DFT results

Calculations on a substitutional Si impurity at the P site in ordered In0.5Al0.5P [P-4m2] with HSE06 yield a nearest-neighbour Si–Al distance, charge state +1 of 2.44 Å, a magnitude of the Si displacement from its lattice site for defect charge +1 of 0.21 Å, a nearest-neighbour Si–Al distance, charge state 0 of 2.43 Å, a magnitude of the Si displacement from its lattice site for defect charge 0 of 0.11 Å, a nearest-neighbour Si–Al distance, charge state -1 of 2.41 Å and a magnitude of the Si displacement from its lattice site for defect charge -1 of 0.02 Å.